bare (110) face of molybdenum, reaction AlEt3 → AlEt2* + Et* (AlEt3 = triethylaluminium) at a full inhibitor layer of aniline (bound by aniline → C6H6N* + ½ H2; 2.6 per nm²), less one molecule per cell,, 1.54 nm² supercell, gas pressure 10 Pa / transition-state theory on rev-vdW-DF2//r2SCAN+rVV10 (remark: not checked against measurements; an unconfirmed saddle; the product can fall back, so it assumes a further step that takes 1 s; with estimated vibrations) / log10 of net reaction events per site per second at 150 °C, disregarding competing reactions -0.7 / log10 of net reaction events per site per second at 250 °C, disregarding competing reactions -0.5 / log10 of net reaction events per site per second at 350 °C, disregarding competing reactions -0.7